Simulation summary

| compound | space group | case | functional | result |
|---|---|---|---|---|
| ZrNb2C2(001) surface | Immm | outermost layer half a layer of Zr, subsurface C | r²SCAN | outward displacement of the outermost Zr atoms relative to the slab centre -0.19 Å |
| YZr2F11(112) surface | Ibam | outermost layer half a layer of F, subsurface F | r²SCAN | outward displacement of the outermost F atoms relative to the slab centre -1.39 Å |
| SmRu2B2(010) surface | Fddd | outermost layer B, subsurface SmRu2 | r²SCAN | outward displacement of the outermost B atoms relative to the slab centre -0.27 Å |
| BaNi2V2O8 (barium nickel vanadate) | R-3 | (0001) surface plane, outermost layer half a layer of Ba, subsurface O | r2SCAN+U | outward displacement of the outermost Ba atoms relative to the slab centre -0.40 Å |
| Ni (nickel) | P63/mmc | (10-11) surface plane, outermost layer half a layer of Ni, subsurface Ni and Ni | r²SCAN | outward displacement of the outermost Ni atoms relative to the slab centre -0.15 Å |
| Mg5Pt4Au(101) surface | P4/mmm | outermost layer MgPt, subsurface MgPt and MgAu | r²SCAN | outward displacement of the outermost Mg atoms relative to the slab centre -0.04 Å; outward displacement of the outermost Pt atoms relative to the slab centre -0.25 Å |
| Sc2GeS(10-14) surface | R-3m | outermost layer Sc2GeS, subsurface Sc2GeS | r²SCAN | outward displacement of the outermost Sc atoms relative to the slab centre -0.12 Å; outward displacement of the outermost S atoms relative to the slab centre 0.00 Å; outward displacement of the outermost Ge atoms relative to the slab centre 0.20 Å |
| Zr2Al4C5(01-15) surface | R-3m | outermost layer Al, subsurface 2 C | r²SCAN | outward displacement of the outermost Al atoms relative to the slab centre -0.24 Å |
| HfNiGe | Pnma | (101) surface, ending in Ge over Hf | r²SCAN | outward displacement of the outermost Ge atoms relative to the slab centre 0.07 Å |
| CuAlTe2 (copper aluminum ditelluride) | I-42d | (110) surface plane, outermost layer CuAlTe2, subsurface CuAlTe2 | r2SCAN+rVV10 | outward displacement of the outermost Al atoms relative to the slab centre -0.75 Å; outward displacement of the outermost Cu atoms relative to the slab centre -0.61 Å |
| VNiSi(001) surface | Pnma | outermost layer V, subsurface Si | r²SCAN | outward displacement of the outermost V atoms relative to the slab centre -0.13 Å |
| Ba2Zn2O2TeSe(11-20) surface | P3m1 | outermost layer Ba2Zn2O2TeSe, subsurface Ba2Zn2O2TeSe | r²SCAN | outward displacement of the outermost O atoms relative to the slab centre -0.44 Å; outward displacement of the outermost Ba atoms relative to the slab centre 0.04 Å; outward displacement of the outermost Se atoms relative to the slab centre -0.16 Å; outward displacement of the outermost Te atoms relative to the slab centre 0.34 Å |